Calculated properties

| Compound | System | Theory | Remark | r(Ru···O) of the scissile bond in the transition structure [Å] | Imaginary frequency of the transition state (magnitude, rigid slab) [cm-1] | net QTAIM charge on the adsorbate in the transition state [e] | ZPE correction to Ea,fwd [eV] |
|---|---|---|---|---|---|---|---|
| reaction Ru(Me-amd)2(CO)* → Ru(Me-amd)2* + CO* on Ru(10-15) | Me-amd: N,N'-dimethylacetamidinate | rev-vdW-DF2 | an earlier saddle may be higher | 3.29 | 57 | -0.90 | -0.03 |